Computed values

Co4TaTi5 (No. 123); MACE-MPA-0 (machine-learned potential); G_H 39.31 GPa; E_VRH 109.0 GPa; elastic constant C11 209.4 GPa; elastic constant C12 138.3 GPa; elastic constant C13 142.8 GPa; elastic constant C33 183.5 GPa
CsCl-type uranium arsenide(110) slab, film thickness 14.6 Å; r2SCAN+SOC; DOS within ~0.2 eV of E_F 0.899 states/eV per atom; highest spin magnetic moment among all atomic sites 2.708 Bohr magnetons; largest orbital moment magnitude on any atom 1.205 Bohr magnetons
Pd3NiS4 (P42/m), neutral Ni vacancy, 32-atom cell, from the pure elements; r²SCAN; energy of formation 2.66 eV
N3Ti2Zr2(001) slab (No. 12), film thickness 5.1 Å; HSE; WF 3.78 eV
CdHgMgTe3 (No. 8); HSE; lattice parameter a 15.30 Å; b 4.632 Å; lattice parameter c 6.511 Å; ρ 5.727 g/cm^3; mean NN distance 2.812 Å; conventional unit-cell parameter β 115.2 °
Sr2Cu (I4/mcm), (101) surface, 5.1 Å film; r2SCAN+SOC; WF 2.43 eV
Li20Ga4SeS15 (Cm); HSE; lattice parameter a 12.53 Å; b 15.65 Å; lattice parameter c 9.246 Å
CrGaSe3 (P21/m), sheet, 2 layers; HISS; ionisation energy 6.26 eV